Calculated properties

Within DFT-HSE06, a sheet of HfZr2TiS8 in Amm2 (1 layer) (remark: doubtful) is found to have an electron affinity of 5.25 eV.
Experiment gives GaN (wurtzite, P63mc) an electron affinity of 4.1 eV (298 K). The (110) surface of zinc-blende GaN in F-43m (6.4 Å film) was studied in DFT-PBE, where its electron affinity equals 4.11 eV.
The (001) surface of KSbS2 in C2/c (5.9 Å film) was studied in DFT-PBEsol, where its electron affinity equals 3.67 eV.
A (11-20) slab of CuPt-ordered GaInP2 (thickness t = 4.1 Å) was studied in DFT-PBE, where its electron affinity equals 3.62 eV.
Within LAK, a two-dimensional crystal of TiCdCl6 in C2 (2-layer-thick film) is found to have an electron affinity of 5.84 eV.
In experiments on LiNbO3 (R3c), the electron affinity is 1.5 eV. A (11-20) slab of rhombohedral LN in R3c (thickness t = 5.1 Å) was studied in DFT-HSE06, where its electron affinity equals 2.39 eV.
Within DFT-PBE, a (10-10) slab of LiNa3I4 in R-3m (thickness t = 3.9 Å) is found to have an electron affinity of 2.63 eV.
As measured, BN (cubic, F-43m) has an electron affinity of -0.3 eV. A two-dimensional crystal of boron nitride in P-6m2 (2-layer-thick film) was studied in r2SCAN+rVV10 (remark: doubtful), where its electron affinity equals 1.02 eV.